r2SCAN+rVV10 predicts that I4/mmm MoSi2(001) on Pnma YCuS2(100) (remark: this method failed a lab check: work of separation) has an interfacial work of separation of 0.926 J/m².
r2SCAN+rVV10 predicts that Fm-3m Pb(100) on R-3 ZnTiO3(10-14) has a d_min (film–substrate) of 2.54 Å and an interface dipole of -0.613 eV.
r2SCAN+rVV10 gives the Ti2AlN(0001)/aluminum phosphide (111)A interface a d_min (film–substrate) of 2.49 Å and an interface dipole of 1.16 eV.
r2SCAN+rVV10 gives the cubic cadmium selenide (111)A/Bi4Te3(10-14) interface an interfacial work of separation of 0.630 J/m², a d_min (film–substrate) of 2.70 Å and an interface dipole of 0.411 eV.